Co [Fm-3m], atomic N adsorbate on the (111)-oriented surface, unreconstructed, B step (close-packed, triangular microfacet), vicinal (332), terrace width 11.3 Å, 1 N per 7.3 Å of step, N at the step bonded to 1 terrace, 1 step-edge and 2 step-foot Co | r2SCAN+rVV10 on rescaled PBEsol geometries | magnetic moment of N: 0.0 μB
isolated Zr adatom at the A-type step (square microfacet) of Ti(0001) | PBEsol (remark: the same calculation in r2SCAN+rVV10 missed its lab check on metal adatoms) | adsorption energy at the step's foot, from the free atom (negative if bound): -6.647 eV
CaAg<sub>2</sub> [Imma] | HSE06 (remark: not checked against measurements) | product ρλ of resistivity and mean free path (constant mean free path, along a): 11.7 ×10⁻¹⁶ Ω m² | product ρλ of resistivity and mean free path (constant mean free path, along b): 18.4 ×10⁻¹⁶ Ω m² | product ρλ of resistivity and mean free path (constant mean free path, along c): 15.7 ×10⁻¹⁶ Ω m² | product ρλ of resistivity and mean free path (constant mean free path, averaged over directions): 14.7 ×10⁻¹⁶ Ω m²
polar orthorhombic (Pca21) Hf0.5Zr0.5O2 with Be on 3.12% of the cation sites and compensating vacancies on 1.56% of the O sites, (111) film at -2% biaxial strain, one quasi-random Zr16Hf15BeO63 cell, uniform polarization reversal through the tetragonal structure | r2SCAN (remark: the same calculation in r2SCAN+rVV10 missed its lab check; the tetragonal structure is distorted; real films switch at far lower fields) | intrinsic coercive field from the path's steepest slope (forward): 14.0 MV/cm | intrinsic coercive field from the path's steepest slope (backward): 7.0 MV/cm
C<sub>2</sub>H<sub>4</sub>(ads) → CH<sub>2</sub>CH(ads) + H(ads) on Ti<sub>5</sub>Si<sub>3</sub>(0001) with mixed Si/Ti termination | RPBE//rev-vdW-DF2 (remark: not checked against measurements; the program warned about an electronic state) | reaction energy (each species adsorbed separately): -0.81 eV
Zn(OH)(H<sub>2</sub>O)<sub>2</sub>-OGa(OH)<sub>2</sub>(H<sub>2</sub>O) cluster (model of an In-, Ga-, Zn- or Sn-based oxide such as IGZO or ITO) undergoing Zn-O bond cleavage by oxalic acid in aqueous solution, pathway with the entering group first bound to the metal, at 1 M etchant with 3 more explicit waters | ωB97M-V/SMD//B3LYP-D4 (remark: this method missed its lab check; includes the metal's uptake of water; the metal may hold too few waters; forms with a further bridge, which can be much lower, were left out) | Gibbs energy of the reactant complex relative to the separated reactants (25 °C): -67.0 kJ/mol | Gibbs energy of the first intermediate relative to the separated reactants (with the bond whole and a new group other than water on the metal, 25 °C): -72.6 kJ/mol | Gibbs energy of the second transition state relative to the separated reactants (Zn-O forms, 25 °C): -51.1 kJ/mol | Gibbs energy of the second intermediate relative to the separated reactants (with the bond whole and a new group other than water on the metal, 25 °C): -75.1 kJ/mol | Gibbs energy of the third transition state relative to the separated reactants (Zn-O breaks, 25 °C): -47.3 kJ/mol
Ga3AlP4 [P-43m], Ir on Ga's site, an ordered alloy | HSE06 (remark: a lower state may be missing) | zero phonon line (electron capture at charge +1): 1.60 eV | relaxation energy (electron capture at charge +1): 0.24 eV | mean phonon energy (electron capture at charge +1): 29 meV | lower bound on the Huang Rhys factor (electron capture at charge +1): 8.3 | classical barrier to nonradiative capture (electron capture at charge +1): 1.95 eV | emission peak if radiative (electron capture at charge +1): 1.37 eV
BP (F-43m) with C on 1.56% of the P sites (6.7×10²⁰ cm⁻³), periodic array of neutral dopants, at the undoped r2SCAN lattice, no spin-orbit coupling | HSE06 on r2SCAN geometries (remark: this method missed its lab check) | theoretical change in the band gap (undoped host with as many holes in jellium): -0.015 eV | optical effective mass (undoped host with as many holes in jellium): 0.394 m_e | unscreened plasma energy (undoped host with as many holes in jellium): 1.53 eV